Calculated properties

orthorhombic Pt<sub>2</sub>B (010) surface (Fddd), film thickness 4.3 Å by DFT (r2SCAN) -> mean distance to the nearest neighbour 2.122 Å, distance between the film's outermost nuclei 2.540 Å, shortest distance between two atoms 2.101 Å
monoclinic Ni<sub>2</sub>AlP (001) surface (P2<sub>1</sub>/c), film thickness 7.8 Å by DFT (r2SCAN) -> mean distance to the nearest neighbour 2.231 Å, distance between the film's outermost nuclei 7.148 Å, shortest distance between two atoms 2.157 Å
Ag4Zn2Ga5 (C2/m), (110) surface, 8.7 Å film by DFT (r2SCAN) -> mean distance to the nearest neighbour 2.622 Å, distance between the film's outermost nuclei 7.157 Å, shortest distance between two atoms 2.542 Å
Ca4PtAu, (001) film, about 11 Å thick (on the ordered crystal's own axes), with Sr for the outermost Ca by DFT-PBEsol -> mean distance to the nearest neighbour 2.880 Å, height between the outermost atoms 9.975 Å, distance from a replaced site to the nearest atom of the rest of the film 2.934 Å